Simulation summary

V3O7 (I4/mmm) by DFT-r2SCAN (remark: the magnetic order is undecided) -> largest atomic magnetic moment 0.82 Bohr magnetons, magnetic polarization J 0.10 T, absolute value of the spin polarization at E_F 89 %, energy of the lowest non-ferromagnetic order relative to the ferromagnetic state 1 meV per magnetic atom
Zr9C2N4 (P-3c1) by DFT-r2SCAN -> largest atomic magnetic moment 0.02 Bohr magnetons, magnetic polarization J 0.03 T, absolute value of the spin polarization at E_F 12 %
Mo2O3 (Pbcn) by r2SCAN+U -> largest atomic magnetic moment 1.71 Bohr magnetons, magnetic polarization J 0.00 T, energy of the lowest non-ferromagnetic order relative to the ferromagnetic state -182 meV per magnetic atom
K5V2O6(O2)3 (P1) by DFT-r2SCAN (remark: the magnetic order is undecided) -> largest atomic magnetic moment 0.33 Bohr magnetons, magnetic polarization J 0.11 T, energy of the lowest non-ferromagnetic order relative to the ferromagnetic state 0.0 meV per magnetic atom
Sc3C2 (Fddd) by DFT-PBEsol -> largest atomic magnetic moment 0.09 Bohr magnetons, magnetic polarization J 0.14 T, absolute value of the spin polarization at E_F 54 %
ZrMnSi (P-62m) by DFT-r2SCAN -> largest atomic magnetic moment 3.26 Bohr magnetons, magnetic polarization J 0.64 T, absolute value of the spin polarization at E_F 43 %, energy of the lowest non-ferromagnetic order relative to the ferromagnetic state 89 meV per magnetic atom
Er3Pt (Pnma) by DFT-r2SCAN (remark: 4f moments left out; the magnetic order is undecided) -> largest atomic magnetic moment 0.04 Bohr magnetons, magnetic polarization J 0.05 T, absolute value of the spin polarization at E_F 17 %, energy of the lowest non-ferromagnetic order relative to the ferromagnetic state 4 meV per magnetic atom
ScNiPt2 (P4/mmm) by DFT-r2SCAN -> largest atomic magnetic moment 0.60 Bohr magnetons, magnetic polarization J 0.12 T, absolute value of the spin polarization at E_F 65 %, energy of the lowest non-ferromagnetic order relative to the ferromagnetic state 41 meV per magnetic atom